According to r2SCAN meta-GGA, a molybdenum-on-tin substitution in rutile SnO2 (spin state with total moment 0 μB for defect charge +2 and 1 μB for defect charge +1) (remark: such barriers missed their lab check, and real ones can be far lower) has a classical electron-capture energy barrier from the crossing of the configuration-coordinate curves, initial charge +2 of 0.05 eV, a nonradiative electron capture barrier in the Marcus approximation, charge state +2 before capture of 0.06 eV, a classical hole-capture energy barrier from the crossing of the configuration-coordinate curves, initial charge +1 of 0.01 eV and a Marcus barrier height for hole trapping at the defect with charge +1 of 0.01 eV.
According to HISS, a pair made of interstitial hydrogen and a titanium-on-hafnium substitution in monoclinic HfO2 (P2_1/c) (N↑ − N↓ equivalent to 1 μB at q = 0 and 0 μB at q = -1, higher-lying local minimum at q = 0) (remark: one charge is never the lowest (negative U); a lower electronic state was found; one vibration describes it poorly; the host also self-traps holes; such barriers missed their lab check, and real ones can be far lower) has a classical hole-capture energy barrier from the crossing of the configuration-coordinate curves, initial charge -1 of 0.84 eV and a Marcus barrier height for hole trapping at the defect with charge -1 of 0.43 eV.
According to HISS, a copper-on-zirconium substitution in monoclinic ZrO2 (spin state with total moment 0 μB for defect charge -1 and 1 μB for defect charge -2) (remark: the spin is unsure; such barriers missed their lab check, and real ones can be far lower) has a classical electron-capture energy barrier from the crossing of the configuration-coordinate curves, initial charge -1 of 2.09 eV and a nonradiative electron capture barrier in the Marcus approximation, charge state -1 before capture of 1.96 eV.
At the HISS level, phosphorus on the gallium site in zinc-blende GaP (spin state with total moment 0 μB for defect charge +2 and 1 μB for defect charge +1) (remark: such barriers missed their lab check, and real ones can be far lower) shows a classical hole-capture energy barrier from the crossing of the configuration-coordinate curves, initial charge +1 of 0.18 eV and a Marcus barrier height for hole trapping at the defect with charge +1 of 0.27 eV.
At the HISS level, a pair made of a tin-on-silicon substitution and an aluminum-on-silicon substitution in alpha-quartz SiO2 (P3_221) (spin state with total moment 1 μB for defect charge 0 and 0 μB for defect charge -1) (remark: the pair isn't bound at some charges; from an extrapolated curve; such barriers missed their lab check, and real ones can be far lower) shows a classical hole-capture energy barrier from the crossing of the configuration-coordinate curves, initial charge -1 of 0.20 eV.
According to HSE06 hybrid DFT, Ru on Ti's site in rutile TiO2 (P42/mnm) (net spin 2 μB at charge 0 and 1 μB at charge -1) (remark: depends on the cell's size; such barriers missed their lab check, and real ones can be far lower) has a classical electron-capture energy barrier from the crossing of the configuration-coordinate curves, initial charge 0 of 0.12 eV and a nonradiative electron capture barrier in the Marcus approximation, charge state 0 before capture of 0.10 eV.
According to HISS, a germanium-on-yttrium substitution in bixbyite Y2O3 (on Y bonded to 6 O at 2.28 Å on average, magnetization 0 μB per cell at charge -1 and 1 μB per cell at charge -2, not the lowest-energy form at charge -1) (remark: one vibration describes it poorly; such barriers missed their lab check, and real ones can be far lower) has a classical electron-capture energy barrier from the crossing of the configuration-coordinate curves, initial charge -1 of 0.14 eV.
According to r2SCAN meta-GGA, a vacancy of Zr in ZrSiO4 (I41/amd) (net spin 0 μB at charge 0 and 1 μB at charge -1, in a metastable form at charge -1) (remark: the spin is unsure; a lower electronic state was found; one charge is never the lowest (negative U); the carrier changes its orbital on the way; such barriers missed their lab check, and real ones can be far lower) has a classical hole-capture energy barrier from the crossing of the configuration-coordinate curves, initial charge -1 of 0.01 eV.
According to HISS, a fluorine-on-oxygen substitution in alpha-quartz GeO2 (P3_121) (N↑ − N↓ equivalent to 1 μB at q = 0 and 0 μB at q = -1, higher-lying local minimum at q = 0) (remark: one charge is never the lowest (negative U); it has rearranged away from the named sites; one vibration describes it poorly; such barriers missed their lab check, and real ones can be far lower) has a classical electron-capture energy barrier from the crossing of the configuration-coordinate curves, initial charge 0 of 0.02 eV, a nonradiative electron capture barrier in the Marcus approximation, charge state 0 before capture of 0.00 eV and a Marcus barrier height for hole trapping at the defect with charge -1 of 0.36 eV.
At the DD-r2SCAN level, a pair made of a zinc vacancy and a nitrogen-on-oxygen substitution in wurtzite ZnO (N↑ − N↓ equivalent to 2 μB at q = +1 and 1 μB at q = 0, higher-lying local minimum at q = +1) (remark: one charge is never the lowest (negative U); from an extrapolated curve; such barriers missed their lab check, and real ones can be far lower) shows a classical electron-capture energy barrier from the crossing of the configuration-coordinate curves, initial charge +1 of 0.06 eV, a nonradiative electron capture barrier in the Marcus approximation, charge state +1 before capture of 0.04 eV, a classical hole-capture energy barrier from the crossing of the configuration-coordinate curves, initial charge 0 of 0.30 eV and a Marcus barrier height for hole trapping at the defect with charge 0 of 0.14 eV.
At the r2SCAN meta-GGA level, interstitial tungsten in α-Al2O3 (N↑ − N↓ equivalent to 0 μB at q = +6 and 1 μB at q = +5, higher-lying local minimum at q = +5) (remark: the same atoms are lower as another defect; one charge is never the lowest (negative U); an unsure charge correction; one charge would lose its carrier to a band; such barriers missed their lab check, and real ones can be far lower) shows a classical hole-capture energy barrier from the crossing of the configuration-coordinate curves, initial charge +5 of 0.56 eV and a Marcus barrier height for hole trapping at the defect with charge +5 of 0.55 eV.
According to DD-r2SCAN, a pair made of interstitial chromium and gold on a lattice site in Si-I (spin state with total moment 3 μB for defect charge 0 and 4 μB for defect charge -1) (remark: from an extrapolated curve; such barriers missed their lab check, and real ones can be far lower) has a classical electron-capture energy barrier from the crossing of the configuration-coordinate curves, initial charge 0 of 0.01 eV and a classical hole-capture energy barrier from the crossing of the configuration-coordinate curves, initial charge -1 of 1.75 eV.
At the HISS level, a pair made of a carbon vacancy and a vanadium-on-silicon substitution in 4H-SiC (P6_3mc) (on the hexagonal site of C and the quasi-cubic site of Si, magnetic moment 1 μB at charge +2 and 2 μB at charge +1, metastable configuration at charge +1) (remark: from an extrapolated curve; such barriers missed their lab check, and real ones can be far lower) shows a classical hole-capture energy barrier from the crossing of the configuration-coordinate curves, initial charge +1 of 0.00 eV.
At the HSE06 hybrid DFT level, a pair made of interstitial hydrogen and silicon on the nitrogen site in beta-Si3N4 (on N bonded to 3 Si at 1.74 Å on average, magnetization 0 μB per cell at charge +2 and 1 μB per cell at charge +1, not the lowest-energy form at charge +2) (remark: one charge is never the lowest (negative U); the pair isn't bound at some charges; from an extrapolated curve; such barriers missed their lab check, and real ones can be far lower) shows a classical electron-capture energy barrier from the crossing of the configuration-coordinate curves, initial charge +2 of 2.36 eV.
At the r2SCAN meta-GGA level, an aluminum-on-zirconium substitution in HfZrO4 (Pc) (spin state with total moment 2 μB for defect charge +1 and 1 μB for defect charge 0) (remark: the same atoms are lower as another defect; one charge would lose its carrier to a band; the host also self-traps holes; from an extrapolated curve; such barriers missed their lab check, and real ones can be far lower) shows a classical hole-capture energy barrier from the crossing of the configuration-coordinate curves, initial charge 0 of 0.25 eV and a Marcus barrier height for hole trapping at the defect with charge 0 of 0.27 eV.
According to HSE06 hybrid DFT, silicon on the hafnium site in hafnon (HfSiO4) (spin state with total moment 0 μB for defect charge 0 and 1 μB for defect charge -1) (remark: from an extrapolated curve; such barriers missed their lab check, and real ones can be far lower) has a classical electron-capture energy barrier from the crossing of the configuration-coordinate curves, initial charge 0 of 0.00 eV.
At the DD-r2SCAN level, a zinc-on-silicon substitution in zinc-blende SiGe (F-43m) (ordered alloy, total magnetic moment 1 μB for q = -1 and 0 μB for q = -2) (remark: from an extrapolated curve; such barriers missed their lab check, and real ones can be far lower) shows a classical hole-capture energy barrier from the crossing of the configuration-coordinate curves, initial charge -2 of 1.31 eV.
At the r2SCAN meta-GGA level, a cobalt-on-aluminum substitution in rhombohedral LaAlO3 (spin state with total moment 1 μB for defect charge +1 and 0 μB for defect charge 0) (remark: such barriers missed their lab check, and real ones can be far lower) shows a classical hole-capture energy barrier from the crossing of the configuration-coordinate curves, initial charge 0 of 0.00 eV and a Marcus barrier height for hole trapping at the defect with charge 0 of 0.00 eV.
According to DD-r2SCAN, a nitrogen-on-oxygen substitution in bixbyite In2O3 (spin state with total moment 1 μB for defect charge 0 and 0 μB for defect charge -1) (remark: such barriers missed their lab check, and real ones can be far lower) has a classical electron-capture energy barrier from the crossing of the configuration-coordinate curves, initial charge 0 of 0.01 eV and a nonradiative electron capture barrier in the Marcus approximation, charge state 0 before capture of 0.00 eV.
According to HSE06 hybrid DFT, Zn on Ga's site in beta-Ga2O3 (C2/m) (on the Ga site with 4 O neighbours at a mean 1.84 Å, net spin 1 μB at charge 0 and 0 μB at charge -1, in a metastable form at charge -1) (remark: the carrier changes its orbital on the way; such barriers missed their lab check, and real ones can be far lower) has a classical electron-capture energy barrier from the crossing of the configuration-coordinate curves, initial charge 0 of 0.64 eV and a nonradiative electron capture barrier in the Marcus approximation, charge state 0 before capture of 1.03 eV.
At the r2SCAN meta-GGA level, a magnesium vacancy in rock-salt MgO (spin state with total moment 3 μB for defect charge +1 and 2 μB for defect charge 0) (remark: one charge would lose its carrier to a band; depends on the cell's size; such barriers missed their lab check, and real ones can be far lower) shows a classical hole-capture energy barrier from the crossing of the configuration-coordinate curves, initial charge 0 of 0.16 eV and a Marcus barrier height for hole trapping at the defect with charge 0 of 0.16 eV.
At the HISS level, an arsenic-on-selenium substitution in zinc-blende ZnSe (spin state with total moment 1 μB for defect charge 0 and 0 μB for defect charge -1) (remark: the carrier changes its orbital on the way; such barriers missed their lab check, and real ones can be far lower) shows a classical electron-capture energy barrier from the crossing of the configuration-coordinate curves, initial charge 0 of 0.68 eV, a nonradiative electron capture barrier in the Marcus approximation, charge state 0 before capture of 1.26 eV and a Marcus barrier height for hole trapping at the defect with charge -1 of 0.03 eV.
At the HISS level, an aluminum-on-scandium substitution in cubic Sc2O3 (Ia-3) (Sc site, CN = 6 (O), d_avg = 2.12 Å, M = 0 μB (q = 0), 1 μB (q = -1)) (remark: from an extrapolated curve; such barriers missed their lab check, and real ones can be far lower) shows a classical electron-capture energy barrier from the crossing of the configuration-coordinate curves, initial charge 0 of 0.20 eV and a nonradiative electron capture barrier in the Marcus approximation, charge state 0 before capture of 0.21 eV.
At the r2SCAN meta-GGA level, a pair made of a beryllium-on-gallium substitution and a boron-on-gallium substitution in hexagonal GaN (spin state with total moment 1 μB for defect charge 0 and 0 μB for defect charge -1) (remark: the pair isn't bound at some charges; such barriers missed their lab check, and real ones can be far lower) shows a classical electron-capture energy barrier from the crossing of the configuration-coordinate curves, initial charge 0 of 0.51 eV.
According to HSE06 hybrid DFT, a manganese-on-boron substitution in zinc-blende BAs (spin state with total moment 3 μB for defect charge +1 and 4 μB for defect charge 0) (remark: may be a broken-symmetry spin state; such barriers missed their lab check, and real ones can be far lower) has a classical hole-capture energy barrier from the crossing of the configuration-coordinate curves, initial charge 0 of 0.00 eV and a Marcus barrier height for hole trapping at the defect with charge 0 of 0.00 eV.
At the r2SCAN meta-GGA level, the boron–vacancy pair in diamond (C) (spin state with total moment 0 μB for defect charge +1 and 1 μB for defect charge 0) (remark: such barriers missed their lab check, and real ones can be far lower) shows a classical hole-capture energy barrier from the crossing of the configuration-coordinate curves, initial charge 0 of 0.36 eV and a Marcus barrier height for hole trapping at the defect with charge 0 of 0.33 eV.
According to r2SCAN meta-GGA, a cobalt-on-lanthanum substitution in A-type La2O3 (spin state with total moment 6 μB for defect charge +2 and 5 μB for defect charge +1) (remark: the same atoms are lower as another defect; the spin is unsure; one charge would lose its carrier to a band; the host also self-traps holes; from an extrapolated curve; such barriers missed their lab check, and real ones can be far lower) has a classical hole-capture energy barrier from the crossing of the configuration-coordinate curves, initial charge +1 of 0.20 eV and a Marcus barrier height for hole trapping at the defect with charge +1 of 0.21 eV.
According to HSE06 hybrid DFT, a technetium-on-aluminum substitution in wurtzite AlN (P6_3mc) (spin state with total moment 1 μB for defect charge +1 and 0 μB for defect charge 0) (remark: from an extrapolated curve; such barriers missed their lab check, and real ones can be far lower) has a classical hole-capture energy barrier from the crossing of the configuration-coordinate curves, initial charge 0 of 1.72 eV.
At the HISS level, Pt on In's site in zinc-blende InP (F-43m) (net spin 2 μB at charge +1 and 3 μB at charge 0) (remark: the spin is unsure; from an extrapolated curve; such barriers missed their lab check, and real ones can be far lower) shows a classical hole-capture energy barrier from the crossing of the configuration-coordinate curves, initial charge 0 of 0.04 eV.
According to DD-r2SCAN, a fluorine-on-oxygen substitution in wurtzite BeO (P6_3mc) (N↑ − N↓ equivalent to 1 μB at q = -2 and 0 μB at q = -3, higher-lying local minimum at q = -3) (remark: one charge is never the lowest (negative U); such barriers missed their lab check, and real ones can be far lower) has a classical electron-capture energy barrier from the crossing of the configuration-coordinate curves, initial charge -2 of 0.06 eV and a nonradiative electron capture barrier in the Marcus approximation, charge state -2 before capture of 0.02 eV.
According to DD-r2SCAN, N on O's site next to Zn on Ga's site in InGaZnO4 (P2/m) (with its cations ordered, on the O site with 2 Ga + 2 Zn neighbours at a mean 1.99 Å, net spin 2 μB at charge +2 and 1 μB at charge +1, in a metastable form at charge +2) (remark: one charge is never the lowest (negative U); such barriers missed their lab check, and real ones can be far lower) has a classical electron-capture energy barrier from the crossing of the configuration-coordinate curves, initial charge +2 of 0.13 eV, a nonradiative electron capture barrier in the Marcus approximation, charge state +2 before capture of 0.14 eV and a Marcus barrier height for hole trapping at the defect with charge +1 of 0.02 eV.
According to r2SCAN meta-GGA, Ni on Zn's site in ZnTe (F-43m) (net spin 2 μB at charge 0 and 1 μB at charge -1) (remark: from an extrapolated curve; such barriers missed their lab check, and real ones can be far lower) has a classical hole-capture energy barrier from the crossing of the configuration-coordinate curves, initial charge -1 of 1.02 eV.